{"formula": "α-cristobalite SiO2(101) with 4.9 single silanols per nm²", "case": "reaction Y-O-H* + LaCp3 → Y-O-La(C5H5)2* + CpH (next cycle's ligand exchange; following O-H* + YCp3 → O-Y(C5H5)2* + CpH and then O-Y(C5H5)2* + H2O → O-Y(C5H5)(OH)* + CpH and then O-Y(C5H5)(OH)* + H2O → O-Y(OH)2* + CpH; the grafted Y is bonded to three O and one OH of the surface), 1.63 nm² cell", "xc": "rev-vdW-DF2//r²SCAN+rVV10", "remark": "not checked against measurements; a surface group had already gained or lost an atom, unlike in the equation; the starting fragment isn't quite the equation's", "energy change on reactant adsorption (adsorbed minus separated) [eV]": -1.78, "overall reaction energy ΔE (isolated reactants → isolated products) [eV]": -0.25, "net energy change from isolated reactants to isolated products at the most favorable site examined [eV]": -0.78, "energy change on going from infinitely separated reactants to surface-bound products, before any desorb [eV]": -0.95, "energy cost of releasing the product molecule from the surface into the gas phase [eV]": 0.70}